Simulation summary

Formula & Symmetry & Theory & Result \\
\hline
In$_{11}$Mg$_{18}$ & Cm, monoclinic & r2SCAN meta-GGA & bare plasma frequency ω$_{pl}$ 3.73 eV; root-mean-square Fermi velocity 5.80 ×10⁵ m/s; resistivity–mean free path product (ρλ) 23.0 ×10⁻¹⁶ Ω m²; ħω_p,min 3.70 eV; highest plasma frequency ω$_p$ in any direction 3.79 eV; ρ$_{0λ}$ along the best axis 22.4 ×10⁻¹⁶ Ω m² \\
AlCa$_3$Ni$_3$ & Cmcm, orthorhombic & r2SCAN meta-GGA & bare plasma frequency ω$_{pl}$ 3.26 eV; root-mean-square Fermi velocity 4.06 ×10⁵ m/s; resistivity–mean free path product (ρλ) 20.1 ×10⁻¹⁶ Ω m²; ħω_p,min 2.16 eV; highest plasma frequency ω$_p$ in any direction 4.22 eV; ρ$_{0λ}$ along the best axis 13.5 ×10⁻¹⁶ Ω m² \\
NiTeSe & Pmn21 & r2SCAN meta-GGA & bare plasma frequency ω$_{pl}$ 0.48 eV; root-mean-square Fermi velocity 1.74 ×10⁵ m/s; resistivity–mean free path product (ρλ) 397 ×10⁻¹⁶ Ω m²; ħω_p,min 0.43 eV; highest plasma frequency ω$_p$ in any direction 0.52 eV; ρ$_{0λ}$ along the best axis 358 ×10⁻¹⁶ Ω m² \\
Pt5IrSe12 & C2/m & r2SCAN+rVV10 & bare plasma frequency ω$_{pl}$ 1.83 eV; root-mean-square Fermi velocity 3.49 ×10⁵ m/s; resistivity–mean free path product (ρλ) 53.7 ×10⁻¹⁶ Ω m²; ħω_p,min 1.29 eV; highest plasma frequency ω$_p$ in any direction 2.06 eV; ρ$_{0λ}$ along the best axis 42.5 ×10⁻¹⁶ Ω m² \\
AgAl$_3$Ca$_2$Zn$_4$ & P$\bar{4}$m2, tetragonal & r2SCAN meta-GGA & bare plasma frequency ω$_{pl}$ 5.98 eV; root-mean-square Fermi velocity 7.86 ×10⁵ m/s; resistivity–mean free path product (ρλ) 11.3 ×10⁻¹⁶ Ω m²; ħω_p,min 5.64 eV; highest plasma frequency ω$_p$ in any direction 6.14 eV; ρ$_{0λ}$ along the best axis 10.3 ×10⁻¹⁶ Ω m² \\
AlGaNi$_2$Y$_2$ & Pm, monoclinic & r2SCAN meta-GGA & bare plasma frequency ω$_{pl}$ 3.88 eV; root-mean-square Fermi velocity 3.67 ×10⁵ m/s; resistivity–mean free path product (ρλ) 13.0 ×10⁻¹⁶ Ω m²; ħω_p,min 3.03 eV; highest plasma frequency ω$_p$ in any direction 5.06 eV; ρ$_{0λ}$ along the best axis 7.93 ×10⁻¹⁶ Ω m² \\
Cu3Sb2 & Ibam & r2SCAN meta-GGA & bare plasma frequency ω$_{pl}$ 6.50 eV; root-mean-square Fermi velocity 8.74 ×10⁵ m/s; resistivity–mean free path product (ρλ) 10.5 ×10⁻¹⁶ Ω m²; ħω_p,min 5.81 eV; highest plasma frequency ω$_p$ in any direction 7.19 eV; ρ$_{0λ}$ along the best axis 8.83 ×10⁻¹⁶ Ω m² \\
Cs2LiEuI6 & Fm-3m & r2SCAN+rVV10 & bare plasma frequency ω$_{pl}$ 0.77 eV; root-mean-square Fermi velocity 1.21 ×10⁵ m/s; resistivity–mean free path product (ρλ) 107 ×10⁻¹⁶ Ω m²; spin polarization P of the electric current 86 % \\
IrO$_6$SrY & P$\bar{3}$1c, trigonal & r2SCAN meta-GGA & bare plasma frequency ω$_{pl}$ 0.95 eV; root-mean-square Fermi velocity 1.03 ×10⁵ m/s; resistivity–mean free path product (ρλ) 59.5 ×10⁻¹⁶ Ω m²; ħω_p,min 0.82 eV; highest plasma frequency ω$_p$ in any direction 1.17 eV; ρ$_{0λ}$ along the best axis 39.7 ×10⁻¹⁶ Ω m² \\
Bi$_3$PZr$_5$ & P6$_3$/mcm, hexagonal & r2SCAN meta-GGA & bare plasma frequency ω$_{pl}$ 2.58 eV; root-mean-square Fermi velocity 2.68 ×10⁵ m/s; resistivity–mean free path product (ρλ) 22.2 ×10⁻¹⁶ Ω m²; ħω_p,min 2.15 eV; highest plasma frequency ω$_p$ in any direction 3.27 eV; ρ$_{0λ}$ along the best axis 14.2 ×10⁻¹⁶ Ω m² \\
AlCu$_2$InNi$_2$Ti$_2$ & P$\bar{4}$m2, tetragonal & r2SCAN meta-GGA & bare plasma frequency ω$_{pl}$ 3.10 eV; root-mean-square Fermi velocity 3.23 ×10⁵ m/s; resistivity–mean free path product (ρλ) 17.6 ×10⁻¹⁶ Ω m²; ħω_p,min 2.97 eV; highest plasma frequency ω$_p$ in any direction 3.16 eV; ρ$_{0λ}$ along the best axis 17.2 ×10⁻¹⁶ Ω m² \\
VMn2CoIr2Ga2 & P-4m2 & r2SCAN meta-GGA & bare plasma frequency ω$_{pl}$ 3.44 eV; root-mean-square Fermi velocity 3.77 ×10⁵ m/s; resistivity–mean free path product (ρλ) 16.7 ×10⁻¹⁶ Ω m²; ħω_p,min 3.02 eV; highest plasma frequency ω$_p$ in any direction 3.64 eV; ρ$_{0λ}$ along the best axis 14.9 ×10⁻¹⁶ Ω m² \\